DFT results

Task: estimate the r2SCAN+rVV10 result for a neutral S vacancy (site 8 of 8) in ZrWMo2S8 (space group P3m1) (36-atom cell).
Answer: electronic density of states near the Fermi level (within about 0.4 eV) 0.191 states/eV per atom

Q: What does DFT-HSE06 give for CdSiN₂ (010) (space group Pna2₁, #33) (13.3 Å film)?
A: The calculated VBM–CBM gap is 2.64 eV.

Q: What does DFT-PBEsol give for W₂NbGe₂Si₄ (space group I4mm, #107)?
A: The volume per atom is 14.2 A^3/atom.

Q: What does DFT-r2SCAN give for the C_N× defect in FeHgC₄N₄S₄ (space group I-4, #82) (28-atom cell, from the pure elements) (remark: doubtful: it includes the strain energy of another functional's geometry)?
A: The formation energy E_f is 2.53 eV.

Q: What does DFT-PBEsol give for Al₂PtBa (space group Cmcm, #63)?
A: The electronic density of states near the Fermi level (within about 0.2 eV) is 0.599 states/eV per atom, the modulus of rigidity (Hill average) is 29.11 GPa, the modulus of elasticity (Hill average) is 75.20 GPa, the Voigt-Reuss-Hill Poisson ratio ν_VRH is 0.292, the isotropic aggregate V_P is 3.822 km s⁻¹ and the S-wave velocity of the polycrystalline material is 2.072 km s⁻¹.

Task: estimate the DFT-PBEsol result for the Pd_Mo defect in wolframite-type nickel molybdate (1 in 4).
Answer: total spin moment per cell 6 μB and maximum site-projected spin moment 1.198 μB

Task: estimate the r2SCAN-L result for CuBa₂O₃ (space group Immm, #71) (remark: doubtful: it includes the strain energy of another functional's geometry).
Answer: E_f -2.17 eV atom⁻¹

Q: What does DFT-r2SCAN give for Al₄Pt₇Ni (space group Pm, #6)?
A: The electronic density of states near the Fermi level (within about 0.4 eV) is 0.408 states/eV per atom, the modulus of rigidity (Hill average) is 64.72 GPa, the modulus of elasticity (Hill average) is 176.8 GPa, the ΔE_mix vs. Pnma Pt₂Al and Pnma Ni₂Al is -11.72 meV/atom, the Voigt-Reuss-Hill Poisson ratio ν_VRH is 0.366 and the isotropic aggregate V_P is 4.527 km s⁻¹.

Task: estimate the optB88-vdW result for the Va_Pt× defect (site 3 of 3) in ZnPt₃La₄ (space group Pmm2, #25) (32-atom cell).
Answer: electronic density of states near the Fermi level (within about 0.4 eV) 0.879 states/eV per atom

Task: estimate the HSE03 result for the (010) surface of Ag2H2F5 (space group Immm) (9.6 Å film).
Answer: electronic density of states near the Fermi level (within about 0.2 eV) 0.340 states/eV per atom

Q: What does DFT-HSE06 give for HfTa3Si2 (space group Fmm2)?
A: The calculated VBM–CBM gap is 0.00 eV.

Task: estimate the DFT-PBEsol result for TiLu₂MgO₆ (space group P2₁/c, #14).
Answer: incompressibility 177 GPa

Task: estimate the DFT (LDA) result for Ni₂CoMo₃Si₃ (010) (space group Imm2, #44) (4.0 Å film) (remark: doubtful: it includes the strain energy of another functional's geometry).
Answer: γ_surf 2.35 J/m^2

Q: What does HSE06@PBE give for ZnK₄AsP (space group R3m, #160)?
A: The calculated widest DOS gap near the Fermi level E_F is 1.500 eV and the calculated occupied-unoccupied gap is 1.500 eV.

Q: What does N12 give for MoV₃N₄ (space group P-6m2, #187)?
A: The electronic density of states near the Fermi level (within about 0.4 eV) is 0.367 states/eV per atom.

Q: What does DFT-PBEsol give for a (010)-oriented slab of IrLa₂MgO₆ (about 8 Å thick, with Se for the outermost O)?
A: The WF is 4.72 eV.

Q: What does DFT-PBEsol give for the Se_F defect (3-fold site) in KH₄F₅ (space group I4₁/a, #88) (1 in 20)?
A: The total spin moment per cell is 1 μB.

Q: What does DFT-PBEsol give for WTa₄C₅ (space group I4/mmm, #139)?
A: The lowest ω_opt(Γ) (< 0 if imaginary) is 90.92 cm^-1.

Q: What does DFT (LDA) give for Ga₄CuNi₂Y (11-20) (space group R-3m, #166) (6.1 Å film) (remark: doubtful: it includes the strain energy of another functional's geometry)?
A: The γ_surf is 1.43 J/m^2.

Q: What does DFT (LDA) give for Pb₄Se₃ (space group C2/m, #12)?
A: The electronic density of states near the Fermi level (within about 0.4 eV) is 0.359 states/eV per atom.

Q: What does DFT-PBEsol give for the Al_Hf× defect in Al₃CuAu₂Hf₃ (space group P31m, #157) (27-atom cell, from the pure elements)?
A: The formation energy E_f is 0.83 eV.

Task: estimate the DFT-HSE06 result for the (0001) surface of NbGe2 (space group P6422) (13.5 Å film) (remark: doubtful: it includes the strain energy of another functional's geometry).
Answer: γ_surf 2.05 J/m^2

Task: estimate the DFT-r2SCAN result for SnSi₃CGe₃ (space group Pmm2, #25).
Answer: cell length a 3.760 angstrom, unit-cell edge length b 7.711 angstrom and cell length c 5.348 angstrom

Task: estimate the HISS result for AgCs₂Cl (001) (space group Cmcm, #63) (4.9 Å film).
Answer: calculated smallest direct gap 1.205 eV

Q: What does r2SCAN+rVV10 give for a neutral Mn-on-Co antisite in TiMnCoSn (space group F-43m) (32-atom cell) (remark: doubtful: the moment doesn't fit the electron count, so bands are partly filled on this k-mesh)?
A: The total spin moment per cell is 25.38 μB and the maximum site-projected spin moment is 3.275 μB.

Task: estimate the WC result for Sn₂Pd₄La (100) (space group P4₂/mnm, #136) (4.0 Å film) (remark: doubtful: it includes the strain energy of another functional's geometry).
Answer: γ_surf 1.45 J/m^2

Q: What does TASK give for AcFBrI (space group R3m)?
A: The calculated smallest direct gap is 5.338 eV.

Task: estimate the DFT-HSE06 result for SnIn₆Ba₂ (10-10) (space group P-3m1, #164) (11.7 Å film).
Answer: calculated VBM–CBM gap 0.00 eV

Q: What does DFT-HSE06 give for Au₂Ni₂Y₂La (space group P-1, #2)?
A: The volume per atom is 22.1 A^3/atom.

Q: What does DFT-PBEsol give for HfRuPtSi2 (space group I-4m2)?
A: The volume per atom is 15.2 A^3/atom.

Task: estimate the DFT-r2SCAN result for Mo₄W₂Nb₃ (10-10) (space group P-3m1, #164) (3.9 Å film) (remark: doubtful).
Answer: electronic density of states near the Fermi level (within about 0.2 eV) 0.865 states/eV per atom

Q: What does DFT-HSE06 give for the (11-20) surface of BaNiGe2 (space group R-3m) (14.2 Å film) (remark: doubtful)?
A: The electronic density of states near the Fermi level (within about 0.2 eV) is 0.429 states/eV per atom.